First-principles data

Formula	Symmetry	Case	Method	Result
bunsenite (nickel monoxide)	-	(100) slab	r²SCAN	adsorption energy of O by r2SCAN 3.13 eV; adsorption energy of Cl by r2SCAN 0.34 eV; adsorption energy of O less that of Cl by r2SCAN 2.79 eV
ThMo₂Si₂C (001) surface	P4/mmm	-	r²SCAN	adsorption energy of O by r2SCAN -2.30 eV; adsorption energy of N by r2SCAN -1.80 eV; adsorption energy of N less that of O by r2SCAN 0.494 eV
UNi₄Cu (111) surface	F4̄3m	-	r²SCAN	adsorption energy of O by r2SCAN -1.29 eV; adsorption energy of C by r2SCAN 2.37 eV; adsorption energy of C less that of O by r2SCAN 3.658 eV
Fe3Co7	C2/m	(010) surface	r²SCAN	adsorption energy of O by r2SCAN -0.806 eV